{"compound": "GaTi2TaO8", "space_group": "P2/m", "system": "pair: Ta Ti", "method": "PET-MAD, in a cluster expansion on structures that the potential relaxed and DFT didn't", "share of antisites at 1000 K by a learned potential's cluster expansion [%]": 63.6, "ordering energy by a learned potential's cluster expansion [meV per atom]": -4}